First-principles data

| compound | functional | ΔE relative to the 2H diamond structure [meV/atom] |
|---|---|---|
| R8 silicon | SCC-DFTB (tight binding) | 217.3 |